First-principles data

| crystal | symmetry | functional | result |
|---|---|---|---|
| GaBi | Fmmm | r2SCAN+rVV10 | real relative permittivity (n² − k²) at 633 nm -34; Im(ε) at 633 nm 32 |
| TaTeBr9 | P21/m | r2SCAN+rVV10 | cell volume per atom 32.7 Å3/atom |